polar o-Hf₀.₅Zr₀.₅O₂ co-doped with cation-site La (12.5%) and anion-site F (6.25%), stress-free, one quasi-random Hf14Zr14La4O60F4 cell; DFT-HSE06 (remark: not checked against measurements); calculated bandgap energy (counting any defect levels): 5.65 eV
hydroxylated monoclinic ZrO2(-111), with 4.5 bridging OH per nm², surface Zr atom (bonded to 6 O, and to N of the adsorbate; 1.5 Å below the adsorbate-free surface's top heavy atom) beside the adsorbed product of the step O-Zr(C5H5)(NMe2)2* + O3 → O-Zr(C5H5)(NMe2)(NMeCH2-OOOH)* (earlier: ZrCp(NMe2)3 binds at O-H and loses NMe2 as HNMe2), coverage 0.75 per nm²; r²SCAN ΔSCF on r²SCAN+rVV10 geometries (remark: its lab check passed, but had no case like this; the product may have lower forms; less sure for a transition metal in a compound); XPS chemical shift of Zr 3d5/2 from the substrate component: -0.24 eV; initial-state term of ΔEB(Zr 3d5/2) relative to the substrate line: -0.23 eV; final-state (screening) contribution to the Zr 3d5/2 binding energy shift from the substrate line: -0.01 eV
gas-phase reaction Al(CH3CH(CH3)O)(CH3)2 + Si(OH)3(Si(OH)3) → Al(CH3CH(CH3)O)(Si(OH)3)(CH3) + Si(OH)3(CH3), second reactant: a molecular model of an oxygen vacancy, which is an Si-Si bond; surface modeled: silica; ωB97X-D3(BJ) (remark: the pair has a much lower bound form, so the molecule may stay on the site instead); entropy change of the reaction at 298 K and 1 bar: 6.7 J/(mol K); change in zero-point energy on reaction: 1.5 kJ/mol
NH₃-assisted hydrolysis of the Ge–Si bond in the SiGe cluster model GeH(OH)₂-SiH₃ in aqueous solution, 3 further explicit waters, etchant at 1 mol/L, associative path; ωB97M-V/SMD//B3LYP-D4 (remark: this method missed its lab check; in ωB97M-V/SMD it lies below a neighboring minimum, so is no barrier from that side); G_rel of the Ge–O bond-forming, H-transfer transition state TS1 (25 °C, zero at separated reactants): 49.5 kJ/mol
bare α-Al2O3(0001), ordered monolayer of the carboxylic acid C7H5F9O2 (R-COOH → RCOO* + H*, R = 1H,1H,2H,2H-perfluorohexyl, H* on a surface anion), 2.56 molecules per nm², 1 per cell; r²SCAN+rVV10 on rev-vdW-DF2 geometries (remark: not checked against measurements; includes a rearrangement of the surface); grafting energy per molecule from the vapour onto the ungrafted surface (favourable when negative): -2.91 eV
gas-phase oxidative addition Ru(tmm)(CO)2 + H2S → RuH(tmm)(SH)(CO)2, tmm: trimethylenemethane; transition-state theory with Eckart tunneling on PW6B95-D3(BJ)//ωB97X-D3(BJ) (remark: the same calculation in ωB97M-V missed its lab check on rates; needs a change of spin, so may be far slower; may be far slower at low pressure; a path in another spin may be far faster); log10 of the triplet-channel high-pressure limiting rate coefficient in cm³ molecule⁻¹ s⁻¹ at 100 °C: -30.8; log10 of the triplet-channel high-pressure limiting rate coefficient in cm³ molecule⁻¹ s⁻¹ at 200 °C: -26.9; log10 of the triplet-channel high-pressure limiting rate coefficient in cm³ molecule⁻¹ s⁻¹ at 300 °C: -24.3; log10 of the triplet-channel high-pressure limiting rate coefficient in cm³ molecule⁻¹ s⁻¹ at 400 °C: -22.5
amorphous phase of GeSe, reaction Ge-Ge + CH3OH → Ge-OCH3 + H-Ge of one molecule with one Ge-Ge bond, at one 2.6 Å bond picked as typical, with the attacked Ge bonded to 3 Se and 1 Ge, and the leaving Ge to 2 Se and 1 Ge at angles of 94° and 103° to the bond; r²SCAN+rVV10 (remark: this method missed its lab check on reaction energies; a learned potential made the glass; the attacked bond doesn't fully break); overall reaction energy from the free gas molecule and guest-free glass to the product (negative if downhill): 0.76 eV
gaseous GeF(NH2)2, name: diamidofluorogermanium; G0W0@ωB97X-D3(BJ)//ωB97X-D3(BJ) (remark: not checked against measurements); IE of occupied level 1, numbered from the top with degenerate levels merged: 8.8 eV; IE of occupied level 2, numbered from the top with degenerate levels merged: 10.6 eV; IE of occupied level 3, numbered from the top with degenerate levels merged: 10.7 eV; IE of occupied level 4, numbered from the top with degenerate levels merged: 11.5 eV; IE of occupied level 5, numbered from the top with degenerate levels merged: 13.4 eV; IE of occupied level 6, numbered from the top with degenerate levels merged: 14.2 eV
conversion of Co₂(CO)₈(g) + SiH₂I₂(g) into Co₂Si(s) + 8 CO(g) + 2 HI(g); ωB97M-V with measured sublimation enthalpies and rev-vdW-DF2's formation energy of the solid (remark: this method missed its lab check); ΔH_rxn(298 K): 0.43 eV
a-SiO₂ terminated by OSi(CH3)3 (2.1 nm⁻²) and OH (2.1 nm⁻²), O atom (in O2; bonded to O, and to Si of the surface) of reacted O2 (turned into CH3O2 (with CH3 from the slab, on Si)), coverage 0.69 per nm²; r²SCAN ΔSCF on r²SCAN+rVV10 geometries (remark: its lab check passed, but had no case like this; one small patch, and a learned potential made the glass; the surface is metastable, as it has a lower form; other products may be lower); EB(O 1s) (adsorbate-free surface E_vac = 0, calibrated to one experimental line): 537.64 eV; XPS chemical shift of O 1s from the substrate component: 0.05 eV; initial-state term of ΔEB(O 1s) relative to the substrate line: 0.31 eV; final-state (screening) contribution to the O 1s binding energy shift from the substrate line: -0.26 eV
Nb–O bond cleavage in NbO(OH)₂-ONbO(OH)₂ (a cluster model of Nb₂O₅) by HF in aqueous solution, 3 further explicit waters, etchant at 1 mol/L, a path on which the metal first binds the new group; PBE0-D3(BJ)/SMD//B3LYP-D4 (remark: this method missed its lab check; the metal has fewer neighbors than in many solids, so may react far more easily than its film; the metal may hold too few waters; ωB97M-V's barriers on metals are below measured ones; forms with a further bridge, which can be much lower, were left out); largest free energy barrier at 25 °C measured from the reactants or any preceding minimum: 28.6 kJ/mol; lg(k/s⁻¹) per bond from Eyring theory at 25 °C and c(etchant) = 1 mol/L: 7.8
Si-H bond breaking of SiH(GeH₃)₂-H, modeling SiGe, by water with the help of H₃PO₄ in aqueous medium, 3 further explicit waters, etchant at 1 mol/L, direct path with no adduct; r²SCAN-D4/SMD//B3LYP-D4 (remark: this method missed its lab check); G(reactant complex) − G(separated reactants) at 25 °C: 27.0 kJ/mol; Gibbs energy of the activated complex minus that of the isolated reactants at 25 °C (Si–O formation and Si–H rupture with 4-fold hydrogen transfer): 120.2 kJ/mol; relative free energy of the product complex (PC) at 25 °C, with the sum of the isolated reactants set to zero: -26.5 kJ/mol
In₂O₃ (amorphous), In atom (bonded to 6 O; 3.28 Å from the defect) at an O vacancy holding two H (charge +2; as one H on metal and a hydroxyl; the missing O was bonded to 4 In; nearest metals In at 2.1 Å, In at 2.1 Å, In at 2.4 Å, In at 2.6 Å and In at 3.5 Å); LAK on r²SCAN geometries (remark: such values missed their lab check, which had only other elements; a learned potential made the glass); ¹¹⁵In nuclear quadrupole coupling constant (C_Q): -136 MHz
wurtzite AlN [P63mc], O on N's site next to Ti on Al's site, charge -1, spin 3/2, about C1 symmetry, nucleus: O with 3 Al at 1.80 to 1.91 Å and 1 Ti at 2.16 Å, part of the defect, 2.16 Å from the atom with the most spin; PBEsol on HSE06 geometries; a_iso(¹⁷O): -17.8 MHz; ¹⁷O anisotropic hfi parameter (A∥ − a)/2: 2.21 MHz; ¹⁷O CQ: 1.28 MHz; ∫(ρ↑ − ρ↓) dV over the atom's Voronoi cell: 0.130 electrons
ordered Hf₀.₅Zr₀.₅O₂ [Pc, monoclinic], F_O–Sc_Hf complex, polar orthorhombic phase, Hf and Zr in alternate (001) planes, charge -1, spin 1/2, on the O site with 2 Hf and 1 Zr at a mean 2.11 Å, about C1 symmetry, nucleus: Hf with 7 O at 2.06 to 2.32 Å, 3.26 Å from the atom with the most spin; DFT-HSE06 (remark: hardly checked against measurements for such a metal; the isotropic part lacks core polarization); isotropic component of the ¹⁷⁷Hf hyperfine tensor: -11.8 MHz; ¹⁷⁷Hf dipolar HFC A_dip (A∥ = A_iso + 2A_dip): 2.19 MHz
aqueous HO₂⁻ etch step that breaks the Si-O bond of the SiO₂ model cluster Si(OSiH₃)(OH)₂-OH but not the etchant's O-O bond, 3 further explicit waters, etchant at 1 mol/L, associative path; ωB97M-V/SMD//B3LYP-D4 (remark: this method missed its lab check); electronic energy of the entrance-channel complex relative to the separated-reactant asymptote: -82.7 kJ/mol; ΔE‡_el (separated reactants → TS1, Si-O bond formation): -52.0 kJ/mol; electronic energy change on forming the intermediate adduct from the isolated reactants: -72.9 kJ/mol; E_elec(TS2, Si–O breaking and H transfer) − E_elec(separated reactants): -20.8 kJ/mol; electronic energy ΔE of the product complex referenced to the free reactants: -59.9 kJ/mol